DFT results

According to r2SCAN on HSE06 geometries, a beryllium-on-aluminum substitution complexed with a beryllium-on-aluminum substitution in aluminum nitride (charge -1, spin 1/2, about Cs symmetry, nucleus: N with 1 Be at 1.73 Å and 3 Al at 1.88 to 1.90 Å, 3.29 Å from the atom with the most spin, mean of 2 alike) has a quadrupolar coupling constant C<sub>Q</sub> for nitrogen-14 of -0.37 MHz and an integrated spin magnetization in the atom's Voronoi volume of 0.021 electrons.